Simulation summary

r²SCAN+rVV10 run on Pbcn-phase HfO₂ with Lu and Ta substituting 6.25% and 6.25% of the cations, respectively, zero pressure, one Hf₂₈Lu₂Ta₂O₆₄ SQS (remark: not checked against measurements) finished: energy relative to the polar Pca21 phase = 60.6 meV per formula unit
HSE06+rVV10 on r²SCAN+rVV10 geometries run on one molybdenum atom on an unsupported 1T-SnS₂ monolayer with two sulfur vacancies, one on each side, at the closest possible distance, initial adsorption site, periodic layer of 46 atoms per supercell finished: highest filled level relative to the vacuum (on the atom's side) = -6.29 eV, lowest empty level relative to the vacuum (on the atom's side) = -4.99 eV
optB88-vdW on rev-vdW-DF2 geometries run on Mo(110) (clean surface), ordered monolayer of the phosphonic acid C12H27O3P (R-PO(OH)2 → RPO3* + H2, R = dodecyl) (remark: not checked against measurements; a small difference, which magnifies errors) finished: reaction energy per added molecule (on going from 3.58 to 4.09 per nm², negative if favourable) = -4.0 eV, reaction energy per added molecule (on going from 4.09 to 4.77 per nm², negative if favourable) = -4.6 eV
PBEsol + dilute-defect thermodynamics with r²SCAN vibrations run on Al₃Zr in Pm3̄m, cubic, interstitial Al, (Al-Al)_Al dumbbell interstitial, ~⟨001⟩ orientation (remark: not checked against measurements) finished: log10 of the equilibrium concentration per lattice site at 400 °C (stoichiometric crystal) = -24.0, log10 of the equilibrium concentration per lattice site at 400 °C (0.2 at.% excess Al) = -22.9, log10 of the equilibrium concentration per lattice site at 400 °C (0.2 at.% excess Zr) = -24.9
r²SCAN-D4//ωB97X-D3(BJ) run on gaseous RhMeCl⁺, triplet, cation of: chloro(methyl)rhodium (remark: the singlet is spin-contaminated, so the true gap is probably about twice this) finished: electronic energy of the singlet relative to the triplet = 0.28 eV
r2SCAN run on beta-Ga₂O₃ in C2/m, monoclinic, H–vacancy defect pair (Hᵢ–V(Ga)), q = -2, sites: Ga (4 O at 1.84–1.87 Å), Ga (4 O at 1.84–1.87 Å) and Ga (4 O at 1.84–1.87 Å) finished: Bader charge of Ga (one atom 1.0 Å from the defect's centre) = 1.99 e, Bader charge of O (mean over 2 atoms 1.5 Å from the defect's centre) = -1.32 e, Bader charge of O (one atom 1.7 Å from the defect's centre) = -1.33 e, Bader charge of Ga (one atom 2.3 Å from the defect's centre) = 1.95 e, Bader charge of O (one atom 2.5 Å from the defect's centre) = -1.29 e, Bader charge of O (mean over 3 atoms 2.6 Å from the defect's centre) = -1.31 e
rev-vdW-DF2//r²SCAN+rVV10 run on pristine NiAl(110), reaction [C6H6N]* + Hf(NMe2)4 → NMe2* + [C6H6N]Hf(NMe2)3 (Hf(NMe2)4 = tetrakis(dimethylamido)hafnium) at a full inhibitor layer of aniline (bound by aniline → C6H6N* + ½ H2; 4.3 per nm²), less one molecule per cell,, slab cell with a surface area of 0.92 nm² (remark: not checked against measurements) finished: reaction energy (from the separated reactants to the adsorbed products) = 1.11 eV, reaction energy (from the separated reactants to the separated products) = 0.20 eV
r2SCAN run on InGaZnO₄ (amorphous, quench rate = 3 K/ps), Ga atom (bonded to 4 O at 1.82 to 1.89 Å), defect-free, melt-quenched sample 7 (remark: such values missed their lab check; a learned potential made the glass) finished: quadrupole coupling C_Q of ⁷¹Ga = 15.8 MHz, field-gradient asymmetry η = 0.76
rev-vdW-DF2 run on C_Al defect 2.5 Å beneath the Al/Sc-terminated (111) surface of Al₃Sc, C moves off-site on relaxation (remark: this method missed its lab check on pure metals) finished: substitution energy (C taken from gaseous CH4 minus 2 H2, Al returned to solid Al) = 3.03 eV, segregation energy (from the like site 4.9 Å deep, negative if this site is favored) = -0.19 eV
r²SCAN molecular dynamics run on bare anatase TiO2(101), recoil ejection of O from the surface, O atom 0.64 Å below the topmost atom, with 3 O-Ti bonds to the surface, recoil along the outward surface normal, 1.16 nm² cell, 0 K (remark: not checked against measurements) finished: outward kinetic energy left to the O once it has escaped (estimated after a recoil of 10.32 eV) = 0.51 eV, outward kinetic energy left to the O once it has escaped (estimated after a recoil of 12.65 eV) = 2.99 eV
HSE06 ΔSCF on r²SCAN+rVV10 geometries run on GaN(0001), with H on three in four of the top Ga atoms, surface Ga atom (bonded to H and 3 N; level with the surface's top heavy atom; one of 9 alike) (remark: its lab check passed, but had no case like this; the slab has an unscreened polarization field; the slab's own field lowers the top's lines by roughly 0.2 eV against the substrate's) finished: core-level Ga 2p3/2 binding-energy shift (relative to the substrate's own line) = -0.36 eV
LAK on r²SCAN geometries run on amorphous phase of In-Ga-Zn-O with 4:1:1 cation stoichiometry, O atom (bonded to 2 In and 1 Ga; 3.91 Å from the defect) at an O vacancy holding two H (charge +2; as one H on metal and a hydroxyl; the missing O was bonded to 4 In; nearest metals In at 2.1 Å, In at 2.2 Å, In at 2.3 Å, In at 2.7 Å and In at 3.6 Å) (remark: such values missed their lab check; a learned potential made the glass; includes a lasting rearrangement of the glass) finished: quadrupole coupling C_Q of ¹⁷O = 3.47 MHz
LAK + Landauer transport run on Σ3 (111)[1-10] symmetric tilt grain boundary (coherent twin) in fcc Cu (remark: the same calculation in r2SCAN missed its lab check) finished: specific resistance = 0.0271 fΩ m², mean electron reflection probability = 2.94 %, Landauer conductance per area = 1.083 ×10¹⁵ S/m²
r2SCAN run on interstitial O in a non-crystalline In-Ga-Zn mixed oxide (In:Ga:Zn = 1:3:2 by moles of metal), site forming a peroxide in charge state 0, one O bonded to Ga (1.92 Å) and Zn (2.12 Å), the other to Ga (1.89 Å) and Zn (2.00 Å) (remark: a learned potential made the glass; not checked against measurements, and a related check on crystals missed; a single hole may be bound too weakly; one site in one model) finished: transition level below conduction band (0/-1) = 0.70 eV, transition level below conduction band (-1/-2) = 1.12 eV, transition level above valence band (0/-1) = 0.93 eV, transition level above valence band (-1/-2) = 0.51 eV
HSE06-D3(BJ)//r²SCAN+rVV10 run on β-Si3N4(10-10) with 4.5 NH2 and 4.5 NH per nm², etch step (*N)3Si(NH2) + HF(g) → (*N)2SiF(NH2) + *NH (HF breaking the Si-N back bond, with a neighbouring group of the surface as the proton's relay), 1.32 nm² cell (remark: r2SCAN+rVV10 missed its lab check on barriers) finished: activation barrier (from the adsorbed state) = 2.09 eV, transition-state energy (relative to the separated reactants) = 1.24 eV, reverse barrier = 1.52 eV
r2SCAN run on TiSi in Pnma, orthorhombic, bound H–vacancy pair, with the vacancy on the Ti site,, H coordination: 3 Ti + 4 Si (remark: rough, from a coarse k-mesh) finished: relaxation volume = -1.1 Å³
r²SCAN+rVV10 run on Ta(NMe2)5 adsorbed on fluorinated monoclinic ZrO2(-111), with 18.0 F per nm², coverage 0.75 per nm², intact (remark: the surface is metastable, as it has a lower form; a bond of the surface opens) finished: deformation energy of the surface = 5.21 eV, deformation energy of the adsorbate = 2.16 eV, interaction energy of the deformed adsorbate and surface = -9.06 eV, nonlocal dispersion term of the adsorption energy = -0.66 eV
B3LYP-D4/C-PCM with no outer waters run on aqueous [Co(C3H10N2)(H2O)4]²⁺, octahedral, quartet, ligand bound by 2 amine N; ligand, in any protonation state: 1,3-diaminopropane finished: bond length from Co to the ligand's amine N = 2.128 Å, shortest bond length from Co to water = 2.158 Å, longest bond length from Co to water = 2.169 Å
transition-state theory on CCSD(T)//PBE0-D3(BJ) run on gas-phase reaction TiCp(NMe2)3 + NH3 → TiCp(NH2)(NMe2)2 + HNMe2 (remark: not checked against measurements; the barrier from the reactants' complex may be much higher) finished: log10 of the rate per molecule in s⁻¹ under 100 Pa of the co-reactant (200 °C) = -6.9, log10 of the rate per molecule in s⁻¹ under 100 Pa of the co-reactant (300 °C) = -5.4, log10 of the rate per molecule in s⁻¹ under 100 Pa of the co-reactant (400 °C) = -4.4
ωB97M-V//ωB97X-D3(BJ) run on dissociative ionization of gaseous GeCl(OH)₂ into Ge(OH)₂ + Cl⁺ + 2 e⁻ by electron impact (remark: not checked against measurements) finished: thermochemical threshold energy at 0 K = 14.78 eV
r²SCAN+rVV10 run on zinc- and silicon-codoped wurtzite GaN, with 16.7% and 16.7% of cation sites occupied, respectively, zero stress, single Ga₃₂Zn₈Si₈N₄₈ SQS, monodomain state finished: clamped-ion piezoelectric constant e33 = -0.84 C/m², internal-strain part of the piezoelectric constant e33 = 1.58 C/m², clamped-ion elastic constant C33 = 483 GPa
r²SCAN+rVV10//rev-vdW-DF2 run on CH₂OH dissociation into CH₂ and OH on the Ni-terminated (100) surface of δ-Ni₂Si (lattice axes b < a < c) (remark: the same calculation in rev-vdW-DF2 missed its lab check) finished: activation barrier from the adsorbed reactant = 0.57 eV
transition-state theory with Eckart tunneling on r²SCAN-D4//ωB97X-D3(BJ) run on the gas-phase silylation TiCl4 + SiHCl3 → Ti(SiCl3)Cl3 + HCl (remark: not checked against measurements) finished: log10 of the rate constant in cm³ molecule⁻¹ s⁻¹ (100 °C, high-pressure limit) = -40.6, log10 of the rate constant in cm³ molecule⁻¹ s⁻¹ (200 °C, high-pressure limit) = -35.0, log10 of the rate constant in cm³ molecule⁻¹ s⁻¹ (300 °C, high-pressure limit) = -31.3, log10 of the rate constant in cm³ molecule⁻¹ s⁻¹ (400 °C, high-pressure limit) = -28.7
HSE06 ΔSCF on r²SCAN+rVV10 geometries run on amorphous SiO₂ with 4.1 F atoms/nm², C atom (in CH3; bonded to 3 H, and to Si of the surface) of reacted AlMe3 (split into C2H6Al (on F and O) and CH3 (on Si)), coverage 0.69 × 10¹⁴ cm⁻² (remark: its lab check passed, but had no case like this; one small patch, and a learned potential made the glass; the surface is metastable, as it has a lower form; other products may be lower) finished: core-level C 1s binding energy (from the vacuum level of the adsorbate-free surface, calibrated to one measured line) = 290.54 eV
r²SCAN+rVV10 run on polar Pca2₁ Hf₀.₅Zr₀.₅O₂ containing Gd on 6.25% of cation sites together with compensating O-site vacancies on 1.56% of O sites, lattice-matched to the polar phase's (111) plane under 0% biaxial strain, own minimum-energy orientation, cation disorder from a single Hf₁₅Zr₁₅Gd₂O₆₃ SQS (remark: not checked against measurements) finished: energy relative to the polar Pca21 film = 0.0 meV per formula unit
harmonic transition-state theory on r²SCAN+rVV10//rev-vdW-DF2 run on the reaction IrO(CH2CHCHCH2)* → IrO* + CH2CHCHCH2* on Ir(111) (remark: the same calculation in rev-vdW-DF2 missed its lab check on barriers) finished: log10 of the forward rate constant in s⁻¹ (200 °C) = 7.7, log10 of the forward rate constant in s⁻¹ (300 °C) = 8.6, log10 of the forward rate constant in s⁻¹ (400 °C) = 9.2, log10 of the backward rate constant in s⁻¹ (300 °C, per site at unit coverages) = 3.9
RPBE//rev-vdW-DF2 run on H-transfer step from adsorbed CH₃C(C)CCH₂ to the Ru(0001) surface, CH₃C(C)CCH₂* → CH₃C(C)CCH* + H* finished: activation barrier from the adsorbed reactant = 0.42 eV
r²SCAN+rVV10 run on 3-atom cobalt cluster on the (110) surface of silicon, each top Si atom capped by one H, lowest-energy configuration found, surface reaction allowed (remark: this method missed its lab check; it reacts with the surface, and a lower structure may well be missing) finished: binding energy per atom against isolated adatoms (positive if bound) = 0.60 eV, binding energy per atom against free atoms (positive if bound) = 3.55 eV
r2SCAN run on an O vacancy holding one H in amorphous In-Ga-Zn oxide (In:Ga:Zn = 3:1:2), charge +1, with H bonded to Ga at 1.60 Å, In at 2.18 Å, and 2.56 Å from the nearest O (remark: a learned potential made the glass; this method's wavenumbers just missed their lab check) finished: highest harmonic wavenumber of H = 1770 cm-1, Bader charge of H = -0.44 e
CCSD(T)//ωB97X-D3(BJ) run on the gas-phase ion-pair formation e⁻ + AsH3 → AsH2⁺ + H⁻ + e⁻ (remark: not checked against measurements) finished: thermochemical threshold energy at 0 K = 11.74 eV
LAK on r²SCAN geometries run on amorphous Ga-Zn oxide (Ga:Zn = 1:5), O atom (bonded to 1 Ga and 3 Zn; 2.93 Å from the defect) at an O vacancy (charge +2; the missing O was bonded to 1 Ga and 2 Zn; nearest metals Zn at 2.3 Å, Zn at 2.6 Å, Zn at 2.7 Å, Zn at 2.7 Å and Ga at 3.1 Å) (remark: such values missed their lab check; a learned potential made the glass; includes a lasting rearrangement of the glass) finished: quadrupole coupling C_Q of ¹⁷O = -2.92 MHz
r²SCAN + T-matrix and Boltzmann transport run on zinc-blende Ge₀.₅Si₀.₅, P at the Ge position, ordered structure, +1 charge state, electron-phonon scattering neglected (remark: this method missed its lab check on dopants that give free carriers; the real, disordered material conducts heat much less well) finished: lattice thermal conductivity at 300 K (1e17 defects/cm³) = 128 W/(m K), lattice thermal conductivity at 300 K (1e18 defects/cm³) = 127 W/(m K), lattice thermal conductivity at 300 K (1e19 defects/cm³) = 121 W/(m K), lattice thermal conductivity at 300 K (1e20 defects/cm³) = 90.5 W/(m K), lattice thermal conductivity at 300 K (1e21 defects/cm³) = 40.7 W/(m K)